Simulation summary

compound  symmetry  system  method  remark  result
BaFeTeO₆  P312  -  r²SCAN+U and HSE06  -  ωLO,max 697 cm-1
Ba₃Sn₂S₇  P2₁/c  -  r²SCAN+rVV10  -  heat capacity per unit mass at constant volume and 298 K 0.318 J/g·K
Ge₃N₄  I4̄3d  -  r²SCAN  -  Fröhlich polaron constant α of conduction electrons 0.641; binding energy of the electron polaron 50 meV; polaron mass for electrons 0.25 m0; average longitudinal optical (LO) phonon energy 78 meV
TiS  P6̄m2  -  r²SCAN + spin-orbit coupling  The undoped crystal's own electrons and holes change the coefficient by 10 μV/K or more up to 10²⁰ per cm³ at 300 K, up to 10²¹ at 600 K and up to 10²¹ at 900 K, and the second set's often at heavier doping and lower temperature too. Those values hang on the overlap, and on giving electrons and holes the same relaxation time. r2SCAN can close a real gap. HSE06 gives these bands no gap  intrinsic electrical conductivity divided by the relaxation time at 300 K 35 ×10¹⁸ per Ω m s; intrinsic electrical conductivity divided by the relaxation time at 600 K 39 ×10¹⁸ per Ω m s; intrinsic electrical conductivity divided by the relaxation time at 900 K 45 ×10¹⁸ per Ω m s
Rb₃Rh₂Br₉  P6₃/mmc  at 300 K  r²SCAN+rVV10  -  50% thermal conductivity accumulation frequency at 100 nm grain size 23 cm-1; 90% thermal conductivity accumulation frequency at 100 nm grain size 64 cm-1
CaIn₂P₂  R3̄m  n-type carriers  HSE06 + spin-orbit coupling  -  Seebeck coefficient at 900 K and a carrier concentration of 1e+18 cm⁻³ -633 μV K⁻¹; Seebeck coefficient at 900 K and a carrier concentration of 1e+19 cm⁻³ -440 μV K⁻¹; Seebeck coefficient at 900 K and a carrier concentration of 1e+20 cm⁻³ -259 μV K⁻¹; Seebeck coefficient at 900 K and a carrier concentration of 1e+21 cm⁻³ -121 μV K⁻¹
AgAlSeS  Cc  at 300 K  r²SCAN  -  intragranular κ_lat along the a axis (grain size 100 nm) 0.69 W m⁻¹ K⁻¹; b-axis lattice thermal conductivity of a single 100 nm grain 0.63 W m⁻¹ K⁻¹; lattice thermal conductivity along the c axis within a single 100 nm grain 0.77 W m⁻¹ K⁻¹
BaCuO₂  Cmcm  -  r²SCAN  -  F_vib(50 K) 47 meV atom⁻¹; F_vib(100 K) 44 meV atom⁻¹; F_vib(200 K) 30 meV atom⁻¹; F_vib(298 K) 7 meV atom⁻¹; F_vib(600 K) -105 meV atom⁻¹; F_vib(1000 K) -310 meV atom⁻¹
K2CuTaSe4  Fddd  -  r²SCAN+rVV10 and r²SCAN  -  average longitudinal optical (LO) phonon energy 17 meV
YBiS₃  P2₁/m  -  r²SCAN+rVV10  -  √⟨u²⟩ per Cartesian component for Y at 0 K 0.042 angstrom; √⟨u²⟩ per Cartesian component for Bi at 0 K 0.036 angstrom; √⟨u²⟩ per Cartesian component for S at 0 K 0.053 angstrom
CoCN₂  P6₃/mmc  -  r²SCAN  -  rms vibrational amplitude of cobalt in the c direction at 298 K 0.076 angstrom; u_rms of Co perpendicular to c at 298 K 0.083 angstrom; rms vibrational amplitude of carbon in the c direction at 298 K 0.071 angstrom; u_rms of C perpendicular to c at 298 K 0.085 angstrom; rms vibrational amplitude of nitrogen in the c direction at 298 K 0.073 angstrom; u_rms of N perpendicular to c at 298 K 0.099 angstrom
cubic Ti₂C  -  at 300 K  r²SCAN  metallic, and in good metals electrons carry most of the heat; the lattice part leaves out scattering by electrons, so may be too high  electronic thermal conductivity κe at 300 K estimated using the Wiedemann-Franz law 27 W m⁻¹ K⁻¹; lattice thermal conductivity κL 49 W m⁻¹ K⁻¹; lattice thermal conductivity κ_pure of isotopically pure material 53 W m⁻¹ K⁻¹; lattice thermal conductivity at a crystallite size of 100 nm 19 W m⁻¹ K⁻¹; lattice heat diffusivity 21 mm²/s; volumetric heat capacity at constant volume 2.33 MJ/(m³ K); heat-capacity-weighted anharmonic phonon linewidth as a percentage of frequency 0.46
YbRu2P2  I4/mmm  -  r²SCAN  -  calculated band gap with SOC 0.00 eV
SnSe3  P21/m  at 300 K  r²SCAN+rVV10  -  frequency below which phonons contribute 50% of κL 32 cm-1; frequency below which phonons contribute 90% of κL 106 cm-1
CsIO₃  Pmn2₁  -  r²SCAN  -  square root of the a-axis mean-square displacement of Cs at 298 K 0.137 angstrom; b-axis RMS displacement of Cs at 298 K 0.139 angstrom; rms vibrational amplitude of cesium in the c direction at 298 K 0.138 angstrom; square root of the a-axis mean-square displacement of I at 298 K 0.111 angstrom; b-axis RMS displacement of I at 298 K 0.110 angstrom; rms vibrational amplitude of iodine in the c direction at 298 K 0.106 angstrom
RbAuTe  Pmma  -  r²SCAN and r²SCAN+rVV10  -  ωLO,max 207 cm-1